Computed values

SiO2 on the polar faces of 4H-SiC (model 2), Si dangling bond (backed by three C) (charge 0; spin moment 1 μB; 0.8 Å into the 4H-SiC from the interface at the Si face (0001) of 4H-SiC; nearest its centre are Si at 0.0 Å, C at 1.9 Å and C at 1.9 Å) in a stack
functional: PBEsol on HSE06 geometries
remark: atoms' shifts narrowly missed their lab check; one small model of the interface
initial-state C 1s BE with the defect minus that without it, for one atom 3.1 Å from the defect center: 0.00 eV
initial-state O 1s BE with the defect minus that without it, for one atom 3.2 Å from the defect center: -0.01 eV
initial-state O 1s BE with the defect minus that without it, for one atom 3.3 Å from the defect center: -0.01 eV
initial-state O 1s BE with the defect minus that without it, for one atom 3.4 Å from the defect center: 0.05 eV